Relaxed structures from a DFT study of the gas-phase protolysis GeH4 + H2O2 → GeH3OOH + H2

They can include metastable forms and fragments. Learned potentials proposed many of the starting structures.

A free molecule (1 Ge, 4 H and 2 O atoms, singlet), relaxed in ωB97X-D3(BJ):
7
pbc="F F F"
O -0.726 0.5 -1.479
H -0.707 1.454 -1.646
O -1.016 0.479 -0.065
Ge 0.367 -0.444 0.652
H 0.419 -1.83 0.001
H 1.658 0.347 0.396
H 0.004 -0.505 2.14
